Compound; Space group; Case; Theory; Remark; Result
Sc2IrPt3; R-3m; -; BLYP; doubtful: it includes the strain energy of another functional's geometry; ΔEf -0.87 eV atom⁻¹
Nb2Si; I4/mcm; -; PBEsol; -; average volume per atom 16.0 Å³ per atom
AgGeSeS2; C2/m; -; LDA; -; average volume per atom 21.6 Å³ per atom
InAl3N4; Pm; O at the N position (site 2 of 8), 1 in every 16 substituted; r²SCAN+D4; -; "total spin moment per cell 0.926 μ_B; maximum atom-resolved spin moment 0.110 μ_B"
HfZn3AlGa2; C2/m; -; r²SCAN; -; "speed of sound (shear waves, polycrystal) 2.717 km/s; ΘD (elastic) 344.4 K"
Sc5Ge3; P63/mcm; Mo substituting for Sc (8-fold site), 1 in 20; r²SCAN; -; density of electronic states g(E) within roughly 0.4 eV on either side of the Fermi level 0.579 states/eV per atom
Ba3WO6; C2/m; (010) surface, 12.1 Å film; r²SCAN; -; ionization potential (IP) 4.82 eV
Pt6Cu5As; Immm; (001) surface, 11.8 Å film; BEEF-vdW; -; vacuum work function 5.28 eV
Ag2CdSiSSe3; Cm; -; PET-OMat-S (machine-learned potential); -; lowest zone-centre optic mode frequency (negative when imaginary) 31.15 cm-1
In3Ga3P2SbAs3; P1; -; r²SCAN; -; ΔEf -0.35 eV atom⁻¹
Co3Pt2Cu7; P2/m; -; PBEsol; -; "density of electronic states g(E) within roughly 0.4 eV on either side of the Fermi level 0.782 states/eV per atom; spin polarization near the Fermi level -52.95 %; maximum atom-resolved spin moment 1.753 μ_B; energy relative to the composition-weighted average of Co5Cu7 and Pt5Cu7 in their Cmmm forms -30.81 meV per atom"
Ba2La2CoTe2O12; R-3; neutral La vacancy, 38-atom cell; r²SCAN; -; "average nearest-neighbor outward relaxation at the defect site 0.161 Å; largest displacement magnitude among host-lattice atoms 0.262 Å"